DFT results

[Boltzmann equation in r²SCAN+U, with Sn's mass set to 47.9] ordered Ni2Sn0.5Ge0.5O4 (No. 71), temperature: 300, mass of: Sn, mass: 47.9 (remark: without scattering by spins): lattice thermal conductivity along the b axis at 300 K (BTE, r2SCAN+U) with the atomic mass of one element modified = 8.31 W/(m K), κ_L along c at 300 K (r2SCAN+U BTE, modified mass for one element) = 8.12 W/(m K)
[Boltzmann equation in r²SCAN+U, with Mn's mass set to 24] Mn2TiO4 (P4322), temperature: 300, grain: 50, mass of: Mn, mass: 24.0 (remark: without scattering by spins): lattice thermal conductivity along the b axis at 300 K (BTE, r2SCAN+U) with the atomic mass of one element modified = 7.57 W/(m K), κ_L along c at 300 K (r2SCAN+U BTE, modified mass for one element) = 8.06 W/(m K), orientation-averaged lattice thermal conductivity κ_lat with boundary scattering in 50 nm grains and a modified mass for one element (r²SCAN+U, BTE, T = 300 K) = 3.70 W/(m K)
[Boltzmann equation in r²SCAN+U, with Ti's mass set to 72.6] Ni4TiGeO8 (No. 216), temperature: 300, mass of: Ti, mass: 72.6 (remark: without scattering by spins): lattice thermal conductivity along the b axis at 300 K (BTE, r2SCAN+U) with the atomic mass of one element modified = 26.45 W/(m K), κ_L along c at 300 K (r2SCAN+U BTE, modified mass for one element) = 26.45 W/(m K)
[Boltzmann equation in r²SCAN+U, with Y's mass set to 300] A-site-ordered perovskite YCu3Mn4O12 (No. 204), temperature: 300, mass of: Y, mass: 300.0 (remark: without scattering by electrons or spins; metallic, and in good metals electrons carry most of the heat; the lattice part leaves out scattering by electrons, so may be too high): lattice thermal conductivity along the b axis at 300 K (BTE, r2SCAN+U) with the atomic mass of one element modified = 5.86 W/(m K), κ_L along c at 300 K (r2SCAN+U BTE, modified mass for one element) = 5.86 W/(m K)
[Boltzmann equation in r²SCAN+U, with Mg's mass set to 300] magnesium molybdenum oxide (MgMo2O4) (No. 227), temperature: 300, mass of: Mg, mass: 300.0 (remark: without scattering by spins): lattice thermal conductivity along the b axis at 300 K (BTE, r2SCAN+U) with the atomic mass of one element modified = 16.92 W/(m K), κ_L along c at 300 K (r2SCAN+U BTE, modified mass for one element) = 16.92 W/(m K)
[Boltzmann equation in r²SCAN+U, with Dy's mass set to 40] dysprosium chromium oxide (Dy3CrO6) (No. 148), temperature: 300, grain: 50, mass of: Dy, mass: 40.0 (remark: without scattering by spins): lattice thermal conductivity along the b axis at 300 K (BTE, r2SCAN+U) with the atomic mass of one element modified = 17.51 W/(m K), κ_L along c at 300 K (r2SCAN+U BTE, modified mass for one element) = 15.14 W/(m K), orientation-averaged lattice thermal conductivity κ_lat with boundary scattering in 50 nm grains and a modified mass for one element (r²SCAN+U, BTE, T = 300 K) = 7.86 W/(m K)
[Boltzmann equation in r²SCAN+U, with I's mass set to 35.5] SrMnO2I (No. 63), temperature: 300, mass of: I, mass: 35.5 (remark: without scattering by spins): lattice thermal conductivity along the b axis at 300 K (BTE, r2SCAN+U) with the atomic mass of one element modified = 1.49 W/(m K), κ_L along c at 300 K (r2SCAN+U BTE, modified mass for one element) = 9.30 W/(m K)
[Boltzmann equation in r²SCAN+U, with Ba's mass set to 300] Ba2Cu7(AsO4)6 (No. 2), temperature: 300, grain: 50, mass of: Ba, mass: 300.0 (remark: without scattering by spins): lattice thermal conductivity along the b axis at 300 K (BTE, r2SCAN+U) with the atomic mass of one element modified = 1.54 W/(m K), κ_L along c at 300 K (r2SCAN+U BTE, modified mass for one element) = 1.72 W/(m K), orientation-averaged lattice thermal conductivity κ_lat with boundary scattering in 50 nm grains and a modified mass for one element (r²SCAN+U, BTE, T = 300 K) = 1.20 W/(m K)
[Boltzmann equation in r²SCAN+U, with Ca's mass set to 87.6] radium calcium copper oxide (RaCaCu2O4) (No. 123), temperature: 300, grain: 50, mass of: Ca, mass: 87.6 (remark: without scattering by spins): lattice thermal conductivity along the b axis at 300 K (BTE, r2SCAN+U) with the atomic mass of one element modified = 5.51 W/(m K), κ_L along c at 300 K (r2SCAN+U BTE, modified mass for one element) = 2.55 W/(m K), orientation-averaged lattice thermal conductivity κ_lat with boundary scattering in 50 nm grains and a modified mass for one element (r²SCAN+U, BTE, T = 300 K) = 3.08 W/(m K)
[Boltzmann equation in r²SCAN+U, with Ca's mass set to 160] calcium manganese oxide (Ca2Mn3O8) (No. 12), temperature: 300, mass of: Ca, mass: 160.0 (remark: without scattering by spins): lattice thermal conductivity along the b axis at 300 K (BTE, r2SCAN+U) with the atomic mass of one element modified = 11.33 W/(m K), κ_L along c at 300 K (r2SCAN+U BTE, modified mass for one element) = 13.68 W/(m K)